DFT results

melt-quenched amorphous InGaZnO₄ (quench rate 270 K/ps), O atom (bonded to 2 Ga and 1 Zn; 2.28 Å from the defect) at an O vacancy holding one H (charge -1; as H on metal; the missing O was bonded to 2 In, 1 Ga and 1 Zn; nearest metals In at 1.9 Å, Ga at 1.9 Å, Zn at 2.0 Å, In at 2.7 Å and Ga at 3.6 Å) / DFT-r2SCAN (remark: such values missed their lab check; a learned potential made the glass; it may ionize in a larger cell; metals trap two of the electrons, and in HSE06 such forms are almost never as stable as charge +1; the sign means little, as η is near 1) / electric quadrupole coupling constant C_Q of the O-17 nucleus: 4.66 MHz / asymmetry parameter of the nuclear quadrupole interaction: 0.94